First-principles data

HfTiZn2 (Fm-3m), Hg substituting for Zn, 1 in 16 | PBEsol | density of states within about 0.4 eV of the Fermi level 0.640 states/eV per atom